According to hybrid DFT (HSE06), a C atom (bonded to 1 H at 1.10 Å and 3 Si at 1.86 to 1.87 Å; bonded to the added H; 1.0 Å into the 4H-SiC from the interface at the Si face (0001) of 4H-SiC) at a Si vacancy with added 2 H (charge 0; 3.0 Å into the 4H-SiC from the interface at the Si face (0001) of 4H-SiC) in a stack of SiO$_2$ on the basal planes of 4H-SiC (remark: one small model of the interface) has a ground-state intrinsic atomic orbital (IAO) charge on the carbon atom of -1.02 e.